Calculated properties

- CsTlCu2O2 in P-4m2, temperature: 300: Boltzmann equation in the hybrid HSE06 mean width of the phonons, as a share of their frequency, at 300 K by the Boltzmann equation in HSE06 12.96 %
- K6MgCl8 in Cmce: Boltzmann equation in the hybrid HSE06 mean width of the phonons, as a share of their frequency, at 300 K by the Boltzmann equation in HSE06 13.76 %
- Co4Nb2O9 in P-3c1, temperature: 300: Boltzmann equation in the hybrid HSE06 mean width of the phonons, as a share of their frequency, at 300 K by the Boltzmann equation in HSE06 3.59 %, share of the lattice thermal conductivity that is tunnelling between modes at 300 K by the Boltzmann equation in HSE06 18.56 %
- GaCrO3 in R3c, temperature: 300: Boltzmann equation in the hybrid HSE06 mean width of the phonons, as a share of their frequency, at 300 K by the Boltzmann equation in HSE06 1.22 %, share of the lattice thermal conductivity that is tunnelling between modes at 300 K by the Boltzmann equation in HSE06 1.84 %